Simulation summary

diamond cubic Si [Fd-3m], Ge on Si's site next to interstitial H, charge 0, spin 1/2, about C3v symmetry, nucleus: Si with 4 Si at 2.34 to 2.36 Å, 5.66 Å from the atom with the most spin, mean of 3 alike by PBEsol on HSE06 geometries (remark: this charge is never the stable one; probably depends on the cell's size; the isotropic part lacks core polarization) -> ²⁹Si isotropic hf coupling (Axx + Ayy + Azz)/3 -28.2 MHz, axial spin-dipolar term b of the ²⁹Si A-tensor (A∥ = a_iso + 2b) -0.75 MHz